{"formula": "amorphous HfO2 with 6.7 OH per nm²", "case": "reaction O-H* + ZnEt2 → O-ZnEt* + C2H6 (ZnEt2 = diethylzinc) at a full inhibitor layer of aniline (bound by aniline + OH* → C6H6N* + H2O; 4.2 per nm²), 1.19 nm² cell, gas at 10 Pa", "xc": "transition-state theory on r2SCAN+rVV10", "remark": "not checked against measurements; one patch of a glass that a learned potential made; with estimated vibrations", "Arrhenius E_a of the reaction from the adsorbed state at 250 °C [eV]": 1.20, "log10 of the prefactor of the reaction from the adsorbed state in s⁻¹ at 250 °C": 11.1, "log10 of the surface reaction rate constant relative to the adsorbed state, k in s⁻¹, T = 250 °C": -0.5, "log k_b (base 10, backward reaction, s⁻¹) at 250 °C": -5.3, "log10 of the reactive sticking probability at 250 °C": -12.6}